Simulation summary

According to HSE06-D3(BJ)//r2SCAN+rVV10, the reaction Al(Me2amd)* + F* + H(Me2amd)(g) → Al(Me2amd)2* + HF(g) (Me2amd = N,N'-dimethylacetamidinate) at a top Al atom (originally bonded to 3 O and 3 F) on α-Al2O3(0001) slab with a fluorinated surface holding 15.3 F per nm² (1.37 nm² supercell) (remark: not checked against measurements) has a reaction energy of the ligand's uptake of 0.37 eV.
At the rev-vdW-DF2//r2SCAN+rVV10 level, the reaction La* + NH3(g) → La(NH3)* at a top La atom (originally bonded to 9 F) on (0001) LaF3 surface (1.33 nm² supercell) (remark: not checked against measurements) shows a reaction energy of the ligand's uptake of -0.84 eV.
According to ωB97M-V//r2SCAN+rVV10, the reaction Ni* + SMe2(g) → Ni(SMe2)* at a top Ni atom (originally bonded to 5 Cl) on NiCl2(10-14) (1.44 nm² cell) (remark: not checked against measurements) has a reaction energy of the ligand's uptake of -1.13 eV.
At the r2SCAN+rVV10 level, the reaction HfBr3* + F* + HBr(g) → HfBr4* + HF(g) at a top Hf atom (originally bonded to 5 F and 1 O) on amorphous HfO2 with 6.7 F/nm² (1.19 nm² supercell) (remark: not checked against measurements; a state may be metastable; one patch of a glass that a learned potential made; the surface is metastable, as it has a lower form) shows a reaction energy of the ligand's uptake of 0.23 eV.
According to rev-vdW-DF2//r2SCAN+rVV10, the reaction Zr* + F* + SiBr4(g) → ZrBr* + SiFBr3(g) at a top Zr atom (originally bonded to 6 F) on β-ZrF4(100) surface (1.54 nm² supercell) (remark: not checked against measurements) has a reaction energy of the ligand's uptake of -0.20 eV.
At the r2SCAN+rVV10 level, the reaction Al* + F* + HCl(g) → AlCl* + HF(g) at a top Al atom (originally bonded to 5 F) on amorphous AlF3 (a-AlF3) (1.39 nm² supercell) (remark: not checked against measurements; one site of one small amorphous model) shows a reaction energy of the ligand's uptake of 0.33 eV.
According to r2SCAN+rVV10, the reaction Sn* + HCOOH(g) → Sn(HCOO)* + H* (on O) at a top Sn atom (originally bonded to 5 O) on pristine rutile SnO2(110) (1.29 nm² supercell) (remark: not checked against measurements; sensitive to the slab's thickness) has a reaction energy of the ligand's uptake of -3.09 eV.
According to rev-vdW-DF2//r2SCAN+rVV10, the reaction Si* + F* + H2(g) → SiH* + HF(g) at a top Si atom (originally bonded to 3 N and 1 F) on β-Si3N4(0001) slab whose surface carries 6.0 F atoms and 6.0 NH species per nm² (1.50 nm² supercell) (remark: not checked against measurements) has a reaction energy of the ligand's uptake of 1.44 eV.
At the r2SCAN+rVV10 level, the reaction Hf(py)* + pyridine(g) → Hf(py)2* (py = pyridine) at the added Hf atom (originally bonded to 6 F) on HfF4(100) with one added HfF4 unit (1.52 nm² cell) (remark: not checked against measurements) shows a reaction energy of the ligand's uptake of -1.62 eV.
According to RPBE//r2SCAN+rVV10, the reaction In* + F* + C2H6(g) → In(C2H5)* + HF(g) at a top In atom (originally bonded to 6 F) on (01-12) InF3 surface (1.17 nm² supercell) (remark: not checked against measurements; a state may be metastable) has a reaction energy of the ligand's uptake of 1.64 eV.
At the ωB97M-V//r2SCAN+rVV10 level, the reaction Zn* + F* + HI(g) → ZnI* + HF(g) at a top Zn atom (originally bonded to 5 F) on (110) ZnF2 surface (1.65 nm² supercell) (remark: not checked against measurements) shows a reaction energy of the ligand's uptake of -0.49 eV.
According to ωB97M-V//r2SCAN+rVV10, the reaction Al* + F* + Hhfac(g) → Al(hfac)* + HF(g) at a top Al atom (originally bonded to 4 F and 2 O) on amorphous AlOF (in a rebuilt form of the surface, 1.39 nm² cell) (remark: not checked against measurements; a state may be metastable; one site of one small amorphous model) has a reaction energy of the ligand's uptake of -0.43 eV.